KAsO2 [Pbcm, orthorhombic], (100) plane strained biaxially by +1% by PBEsol → energy relative to the unstrained cell 0.799 meV/atom, mean in-plane stress, positive in tension 0.885 GPa